Simulation summary

compound	symmetry	theory	result
beryllium molybdenum oxide (Be4MoO7)	F-43m, No. 216	r2SCAN	incompressibility 209 GPa
silver tin telluride (Ag2Sn2Te3)	P21/c, No. 14	r2SCAN+rVV10	density ρ 6.85 g/cm3; E_hull (compound itself excluded from the hull) 103 meV per atom; cohesive energy 3.07 eV/atom; electronic DOS g(E_F) 0.05 per eV per atom
Mo2C8O2NCl4	Cmmm, No. 65	r2SCAN, for the best-conducting or the mean polarisation	lowest plasmon energy for the most conductive or the average polarisation 2.40 eV
α-PbO2-type zinc(II) fluoride(110) surface	-	r2SCAN	ionisation energy 8.52 eV